Calculated properties

At the r²SCAN+rVV10 level, a neutral C atom on Ge's site in (111) face of germanium capped with hydrogen atoms (surface cell area 1.25 nm²) (remark: this method missed its lab check) shows a segregation energy from the eighth atomic layer to the top atomic layer (negative if favourable) of -1.23 eV, a segregation energy from the eighth atomic layer to the second atomic layer (negative if favourable) of -0.54 eV, a segregation energy from the eighth atomic layer to the third atomic layer (negative if favourable) of -0.26 eV and a segregation energy from the eighth atomic layer to the fourth atomic layer (negative if favourable) of -0.06 eV.